According to DFT-r2SCAN, an osmium-on-hafnium substitution (Os_Hf) in monoclinic HfO2 (total magnetic moment 2 μB for q = +2 and 3 μB for q = +1) (remark: a lower electronic state was found; the carrier changes its orbital on the way; the host also self-traps holes; from an extrapolated curve; such barriers missed their lab check, and real ones can be far lower) has a classical capture barrier from the configuration-coordinate curves (hole capture at charge +1) of 0.04 eV.